DFT results

crystal; case; method; remark; result
interstitial F in a-InGaZnO4 at a reduced density of 5.24 g/cm³; per-site values, averaged; DD-PBE0; "a learned potential made the glass; not checked against measurements; a lower hop is often missed; one hop doesn't show how mobile it is"; lowest Em for one F hop, q = -1 0.94 eV
V_O defect in amorphous In-Ga-Zn oxide, In/Ga/Zn = 4/1/1; 5-site average, 3 In + 1 Ga around O; HSE; "a learned potential made the glass; not checked against measurements"; lowest single-hop barrier, charge +2, vacancy moving 0.51 eV
an O vacancy holding one H in amorphous In-W oxide (In:W = 14:1); mean over sites; DD-PBE0; "a learned potential made the glass; not checked against measurements; only 6 of 12 sites gave a value; in r2SCAN it would probably ionise first at most sites"; Ea,min of the single hop from H on metal to hydroxyl, q = +1 1.37 eV
single H trapped at an O vacancy in amorphous Ga–Sn–O with an Ga:Sn cation ratio of 1:1; per-site values, averaged; r²SCAN; "a learned potential made the glass; not checked against measurements"; Ea,min of the single hop from H on metal to hydroxyl, q = +1 1.13 eV
H interstitial in amorphous Sn-Zn-O (Sn:Zn = 2:1); per-site values, averaged; DD-PBE0; "a learned potential made the glass; not checked against measurements; in r2SCAN it would probably ionise first at most sites; a larger cell would probably lower r2SCAN's barrier at some sites"; Ea,min of a single metal-to-metal H hop, q = -1 0.84 eV
single H trapped at an O vacancy in amorphous In–W–O with an In:W cation ratio of 5:1; per-site values, averaged; HSE; "a learned potential made the glass; not checked against measurements; in r2SCAN it would probably ionise first at some sites"; "Ea,min of the single hop from H on metal to hydroxyl, q = +1 1.15 eV; Ea,min of a single metal-to-metal H hop, q = +1 1.26 eV"
H interstitial in amorphous In-Si-O (In:Si = 5:1); per-site values, averaged; DD-PBE0; "a learned potential made the glass; not checked against measurements"; minimum activation energy for a single proton jump to another O, charge state +1 0.71 eV
H_i defect in amorphous In-Sn-Zn oxide, cation ratio In:Sn:Zn = 3:1:2; average of 5 sites, each coordinated by 2 In; HSE; "a learned potential made the glass; not checked against measurements; in r2SCAN it would probably ionise first at some sites; a larger cell would probably lower r2SCAN's barrier at some sites"; Ea,min of a single metal-to-metal H hop, q = -1 0.97 eV